First-principles data

Compound; Symmetry; Theory; Average volume per atom [Å³ per atom]
MoHf4; C2/m; HSEsol; 20.5